Calculated properties

| Compound | Case | Method | Remark | ⁶⁷Zn NMR quadrupolar coupling parameter C_Q [MHz] | η (EFG) |
|---|---|---|---|---|---|
| glassy InGaZnO4 | Zn atom (bonded to 5 O at 1.93 to 2.25 Å), pristine structure from quench run 1 | DFT (r2SCAN) | such values missed their lab check; a learned potential made the glass | -19.9 | 0.89 |